DFT results

r2SCAN gives Ba2Mg5Pb3 in P-4m2 a magnetization M of 0.00 Bohr magnetons per atom.
HSE06 gives Ba4Mo3O10 in I4/mmm (remark: the magnetic order is undecided) a magnetization M of 0.00 Bohr magnetons per atom.